DFT results

Crystal & Space group & Method & Result \\
\hline
In$_{3}$SnGe$_{2}$Sb$_{3}$ & R3, rhombohedral & PBEsol+D3(BJ) & density of electronic states g(E) within roughly 0.4 eV on either side of the Fermi level 0.363 states/eV per atom; ΔH$_{mix}$ relative to InSnSb (P3m1) and InGeSb (P3m1) 6.760 meV per atom \\
Sc$_{6}$BCSn$_{2}$ & Fm$\bar{3}$m, cubic & LAK & density of electronic states g(E) within roughly 0.4 eV on either side of the Fermi level 0.328 states/eV per atom \\